r2SCAN gives FeNiGa<sub>2</sub> [#123] a volume of 12 Å³/atom.
r²SCAN+rVV10 predicts that Re<sub>2</sub>Sn<sub>3</sub>Te<sub>10</sub> [#164] has a formation energy per atom of 0.1 eV/atom.
r2SCAN gives Sn<sub>5</sub>CdTe<sub>6</sub> [#12] (+3% axial strain along [010] at fixed cross-section) a mean nearest-neighbor separation of 3.140 Å, a shortest Te–neighbor distance in the first coordination shell of 3.071 Å and a distance from Te to its farthest first-shell neighbor of 3.247 Å.
r2SCAN gives Ga<sub>2</sub>Al<sub>4</sub>N<sub>3</sub>As<sub>3</sub> [#8] a calculated density of 4.446 g/cm^3, a mean nearest-neighbor separation of 2.063 Å, a lattice parameter a of 18.63 Å, a lattice parameter b of 3.536 Å, a cell length c of 6.164 Å and an angle β between the conventional lattice vectors a and c of 108.9 degrees.